DFT results

SnNbO4 (Cm) by DFT-r2SCAN -> energy above the convex hull 103 meV atom⁻¹, cohesive energy 5.81 eV/atom, calculated density 5.76 g/cm3, formation enthalpy with spin-orbit coupling -2.300 eV/atom
PrSbO₄ (No. 14), temp. 300 K by DFT-r2SCAN -> phonon frequency below which 50% of the heat is carried for a grain size of 100 nm 84 1/cm, phonon frequency below which 90% of the heat is carried for a grain size of 100 nm 299 1/cm
YAsS₃ (No. 40) by r2SCAN+rVV10 and r2SCAN -> largest longitudinal piezoelectric stress constant 0.13 C m⁻², longitudinal piezoelectric d constant maximised over direction 3.9 pC/N, max. piezo charge constant d (shear mode) 10.1 pC/N, abs(dh) 3.2 pC/N, maximum longitudinal piezoelectric voltage coefficient g33* 48.1 mV m/N, largest squared electromechanical coupling coefficient for thickness vibration 1.0 %
antiperovskite La₃PbC by PBEsol + SOC -> Drude plasma energy 2.8 eV, root mean square electron velocity on the Fermi surface 0.40 ×10⁶ m/s, logarithmic moment ωln of the Eliashberg function 13 meV, Allen–Dynes root-mean-square phonon frequency ω2 20 meV, electron-phonon coupling constant λ times mean square phonon energy 300 meV², λ-weighted median phonon energy 10 meV